First-principles data

With PBEsol on HSE06 geometries, we obtain for a La monovacancy neighboring F at the O position in A-type La2O3 (charge -3, spin 1/2, on the O site with 4 La at a mean 2.39 Å, about Cs symmetry, nucleus: La with 6 O at 2.38 to 2.73 Å and 1 F at 2.48 Å, with the most spin, mean of 2 alike) (remark: hardly checked against measurements for such a metal; the orbital term is left out, and may be large; the isotropic part lacks core polarization) an isotropic hyperfine constant a_iso of ¹³⁹La of 0.91 MHz and a lanthanum-139 axial hyperfine parameter b (with A∥ = a + 2b) of 5.61 MHz.